Calculated properties

compound; space group; theory; CIELAB lightness L*; redness (a*); CIE 1976 b* coordinate; CIE 1976 a,b chroma
Sc6GaTe3S2; C2/m; r2SCAN; 66; 4; 6; 7
Al3Pt2Rh; P4/mmm; r2SCAN; 72; 7; 2; 7